Formula; Theory; Remark; Reaction energy of formation from gaseous SiH4 and gaseous H2 [eV]
SiH2SiH2 adsorbed on Si-terminated IrSi(011) (axes b < a < c); rev-vdW-DF2; "this method missed its lab check; an adsorbate has partly split; a pose with a barely broken bond is lower; some starts fell apart, so it may be short-lived"; -1.82